Calculated properties

gas-phase reaction La(NEt2)3 → La(NEt2)2 + NEt2 | ωB97M(2)//PBE0-D3(BJ) (remark: not checked against measurements) | bond dissociation enthalpy (BDE) at 298 K 334.4 kJ/mol
wurtzite Al0.67Sc0.33N with In on 12.5% of the cation sites, stress-free, one quasi-random Al26Sc16In6N48 cell | r2SCAN meta-GGA (remark: the same calculation in r2SCAN+rVV10 missed its lab check) | in-plane optical dielectric constant (perpendicular to c) 5.21 | ion-clamped dielectric constant parallel to c 5.47
the gas-phase reaction GaH2(OiPr) → GaH(OiPr) + H | PBE0-D3(BJ) (remark: not checked against measurements) | bond dissociation enthalpy (BDE) at 298 K 317.9 kJ/mol | reaction entropy at 298 K and 1 bar 115 J/(mol K)
reaction Ru(Me-amd)* + O* → Ru(CH3NC(CH3)NCH2)* + OH* on Ru(10-15), Me-amd: N,N'-dimethylacetamidinate | optB88-vdW//rev-vdW-DF2 (remark: this method puts whole depositions too far uphill) | ΔE_r (each adsorbed species calculated separately) 0.13 eV
the reaction MoOCl* → MoCl* + O* on Mo(110) | optB88-vdW//rev-vdW-DF2 (remark: this method puts whole depositions too far uphill) | ΔE_r (each adsorbed species calculated separately) -0.03 eV
TaSi2 [P6222], off-center N on Si's site | RPBE (remark: not checked against measurements) | defect formation energy relative to the lowest-energy N site at the Ta-rich limit where a native defect becomes spontaneous 0.00 eV | defect formation energy relative to the lowest-energy N site at the Si-rich limit where a native defect becomes spontaneous 2.32 eV | formation energy relative to the most stable N site, at the midpoint of the chemical potential range 0.52 eV
the reaction TiI2* → TiI* + I* on Al-terminated γ-TiAl(110) | harmonic transition-state theory on RPBE//rev-vdW-DF2 | log10 of the site-normalized backward rate constant in s⁻¹ at unit coverages, 300 °C 9.8
aqueous-phase reaction CH2N4 = CHN4⁻ + H⁺, ligand, in any protonation state: tetrazolate | DLPNO-CCSD(T)/CBS//B3LYP-D4 plus ωB97M-V/SMD solvation with no outer waters and a literature proton hydration energy (remark: the same calculation in ωB97M-V/SMD missed its lab check; the method's mean absolute error on like measurements is 3.2 log units) | pK_a at 25 °C 7.2
initially clean β-Si3N4(10-10) surface with 2 N replaced by 3 O at each of 4.5 sites per nm², reaction 2 N(surface) + 3 H2O(g) → 3 O(surface) + 2 NH3(g), surface unit cell of 1.32 nm² | RPBE//r2SCAN+rVV10 (remark: not checked against measurements; a rebuilt layer, which a real surface needn't reach; the slab may be too thin) | avg. reaction energy, zero to current coverage -5.89 eV | mean energy change of the reaction on going from 3.0 nm⁻² to this coverage -6.18 eV
amorphous SiO2 surface with an OH density of 4.1 nm⁻², reaction O-H* + HfCp2Me2 → O-Hf(C5H5)Me2* + CpH (HfCp2Me2 = bis(cyclopentadienyl)dimethylhafnium), 10 Pa gas pressure, 1.45 nm² cell | transition-state theory on ωB97M-V//r2SCAN+rVV10 (remark: r2SCAN+rVV10 missed its lab check on sticking probabilities; one patch of a glass that a learned potential made; the saddle may be that of another motion; the slab has a lower form; with estimated vibrations) | log10 of the forward rate constant from the adsorbed state (s⁻¹) at 250 °C -4.1
wurtzite GaN with Ca on 4.17% of the cation sites and Zr on 4.17% of the cation sites, stress-free, one quasi-random Ga44Ca2Zr2N48 cell, lowest unconstrained path found for polarization reversal in 48 formula units | r2SCAN meta-GGA (remark: not checked against measurements) | switching barrier E_b 101.4 meV per formula unit
R3m-structured InGaZnO4 with 7.7×10²⁰ F atoms per cubic centimeter in place of 1.56% of its O atoms, crystal with Ga and Zn in separate layers, periodic array of neutral dopants, site beside 1 Ga and 3 Zn, at the undoped r2SCAN lattice, site symmetry 3m, no spin-orbit coupling | TASK on r2SCAN geometries (remark: the same calculation in HSE06 missed its lab check; another form is close in energy, and other methods may prefer it) | calculated change in the gap between the host-like VBM and CBM on doping -0.018 eV
amorphous InGaZnO4, Ga atom (bonded to 5 O; 2.93 Å from the defect) at interstitial H (charge -1; as H on metal; nearest metals Zn at 1.7 Å, Ga at 1.8 Å, Zn at 2.7 Å, Ga at 2.9 Å and Zn at 3.0 Å) | LAK on r2SCAN geometries (remark: such values missed their lab check; a learned potential made the glass; usually not the lowest form at this charge) | C_Q (e²qQ/h) of ⁷¹Ga 16.1 MHz
the gas-phase dissociative ionization e⁻ + MnO2F → MnOF + O⁺ + 2 e⁻ | CCSD(T)//ωB97X-D3(BJ) (remark: not checked against measurements; a large triples correction; a ground state's spin is unsure; spin-contaminated) | thermodynamic energy threshold E_thr at 0 K 17.67 eV
the reaction NH* + O* → OH* + N* on Si-terminated CoSi2(111) precovered with 16.1 Si per nm², 1.12 nm² cell | optB88-vdW//rev-vdW-DF2 (remark: not checked against measurements; the surface itself rearranges) | ΔE_r (each adsorbed species calculated separately) -0.37 eV
the reaction CH3N(CH)CHCH(O)N(CH3)CH3* → CH3N(C)CHCH(O)N(CH3)CH3* + H* on Co(0001) | RPBE//rev-vdW-DF2 (remark: not checked against measurements) | ΔE_r (each adsorbed species calculated separately) -0.18 eV
one In atom incorporated in the a-SiC:H network with 42% H, +1 charge state, Fermi level at the middle of the gap, averaged over supercells using the most stable site in each | r2SCAN meta-GGA (remark: not checked against measurements; the glass is a bond-switching model) | solution energy relative to bulk In 2.04 eV | solution energy (atomic In reference) -0.36 eV
gas-phase dissociative ionization e⁻ + SeEtF → SeF⁺ + C2H5 + 2 e⁻ | r2SCAN-D4//ωB97X-D3(BJ) (remark: not checked against measurements) | thermodynamic energy threshold E_thr at 0 K 12.25 eV
vapor-phase elimination of atomic I from SnF3I to give SnF3 | B2GP-PLYP-D3(BJ)//ωB97X-D3(BJ) (remark: not checked against measurements) | bond dissociation energy (BDE) at 0 K 2.52 eV
reaction Cu(cyclo[CH2CH2CHCHCH2CHCHCH])(hfac)* → Cu(hfac)* + cyclo[CH2CH2CHCHCH2CHCHCH]* on Al-terminated θ-CuAl2(001), hfac: hexafluoroacetylacetonate | harmonic transition-state theory on RPBE//rev-vdW-DF2 (remark: the saddle has no imaginary mode on a rigid slab; further bonds break past the saddle) | log10 of the site-normalized backward rate constant in s⁻¹ at unit coverages, 300 °C -1.6
loss of one H atom from adsorbed CHNH2 to the surface, forming CHNH* and H*, on Si-terminated NbSi2(10-12) | harmonic transition-state theory on rev-vdW-DF2 (remark: this method missed its lab check on barriers; the surface itself rearranges) | log10 of the rate constant of the forward reaction in s⁻¹ at 200 °C 4.7 | log10 of the rate constant of the forward reaction in s⁻¹ at 300 °C 6.2 | log10 of the rate constant of the forward reaction in s⁻¹ at 400 °C 7.3 | log10 of the site-normalized backward rate constant in s⁻¹ at unit coverages, 300 °C 2.2
free pair of neutral hydrogen and tantalum atoms, lowest unrestricted SCF solution located | scalar-relativistic ωB97M-V (remark: unlike r2SCAN's) | number of spin-up minus spin-down electrons with the atoms 0.5 Å apart 2 | number of spin-up minus spin-down electrons with the atoms 0.9 Å apart 2 | number of spin-up minus spin-down electrons with the atoms 1 Å apart 2 | number of spin-up minus spin-down electrons with the atoms 1.1 Å apart 2 | number of spin-up minus spin-down electrons with the atoms 1.2 Å apart 2 | number of spin-up minus spin-down electrons with the atoms 1.3 Å apart 2
amorphous In-Ga-Zn oxide (In:Ga:Zn = 1:2:1), O atom (neighbours Ga at 1.96 Å (which has 5 O), In at 2.07 Å (5 O), In at 2.12 Å (6 O); 3.97 Å from the defect) at an O vacancy (charge 0; the missing O was bonded to 2 Ga and 1 Zn; nearest metals Zn at 1.6 Å, Ga at 1.6 Å, Ga at 1.6 Å, Ga at 3.1 Å and Ga at 3.3 Å) | r2SCAN meta-GGA (remark: such values missed their lab check; a learned potential made the glass) | ¹⁷O C_Q 5.37 MHz | quadrupolar asymmetry parameter η_Q 0.73
Hf(MeCp)2Me(OMe) adsorbed on TiN(111), with a full layer of O in the places of the next N, coverage 0.68 per nm², intact | rev-vdW-DF2 (remark: not checked against measurements; an idealized termination; a bond of the surface opens) | E_slab+ads − E_slab − E_ads,free -1.49 eV
an O vacancy in amorphous In-Ga-Zn oxide (In:Ga:Zn = 2:1:3), 162-atom sample no. 4, Fermi level at the conduction band minimum, against ½O2 | DD-PBE0 (remark: a learned potential made the glass; not checked against measurements; corrected for the glass's own relaxation) | E_form,min + E_mig (long-range), charge +2 3.73 eV
CoP2 [P2_1/c] | r2SCAN+rVV10//rev-vdW-DF2 (remark: not checked against measurements) | enthalpy of formation at 298 K from solid Co and black phosphorus (harmonic approximation) -0.546 eV/atom
vapor-phase elimination of atomic F from SiF2Br to give SiFBr | ωB97M-V//ωB97X-D3(BJ) (remark: not checked against measurements) | bond dissociation energy (BDE) at 0 K 4.42 eV
reaction [Fe(H2O)6]²⁺ + C3H3N2⁻ ⇌ [Fe(C3H4N2)(OH)(H2O)4]⁺ + H2O in aqueous solution, ligand, in any protonation state: pyrazole | ωB97M-V/SMD//B3LYP-D4 with no outer waters (remark: this method missed its lab check; the method's mean absolute error on like measurements is 8.1 log units) | log₁₀ K_bind (25 °C) 13.7 | standard Gibbs energy of reaction (Δ_rG°) at 25 °C -78.0 kJ/mol
P6₃mc phase of GaN with 1.39% of its gallium atoms replaced by cadmium (6.1×10²⁰ cm⁻³), periodic impurity array (q = 0), undoped r2SCAN latt. params., site sym. 3m | r2SCAN meta-GGA (remark: not checked against measurements) | ⟨d_NN⟩ around Cd 2.167 Å | smallest interatomic separation between Cd and its nearest neighbors (NN) 2.162 Å | maximum Cd–ligand bond length 2.168 Å | distance of Cd from the ideal lattice position 0.01 Å | total spin moment per impurity 0.57 Bohr magnetons | average bond length of the replaced host atom before doping 1.948 Å
amorphous oxide with a metal composition of In:Ga:Zn = 2:1:2, O atom (neighbours Ga at 1.79 Å (which has 4 O), Ga at 1.88 Å (3 O), Zn at 2.03 Å (6 O); 2.68 Å from the defect) at an O vacancy (charge 0; the missing O was bonded to 1 In and 2 Ga; nearest metals Ga at 1.2 Å, In at 1.9 Å, Ga at 2.1 Å, Ga at 3.3 Å and Zn at 3.4 Å), 1 eV broadening, energies calibrated against the measured ZnO peak | r2SCAN with half a core hole (remark: not checked against measurements; a learned potential made the glass; it may ionize in a larger cell) | σ_peak (O K-edge absorption, 1st of 2 peaks) 1.06 Mb | X-ray absorption cross-section σ at the 2nd of 2 O K-edge peaks 0.68 Mb
gas-phase reaction CF2CO → CF2 + CO | r2SCAN-D4//PBE0-D3(BJ) (remark: not checked against measurements) | heat of reaction, ΔH, at 298 K 52.4 kJ/mol
substitutional Sn (Si site, 2.6 Å deep) in Si-terminated RhSi(011) (MnP prototype), cell edges b₀ < a₀ < c₀ | rev-vdW-DF2 (remark: this method missed its lab check on pure metals) | formation energy of substitutional Sn on the Si site (relative to bulk solid α-Sn and Si) 1.27 eV | energy of the impurity at this site relative to the same kind of site 4.2 Å deep (negative means more stable here) -0.26 eV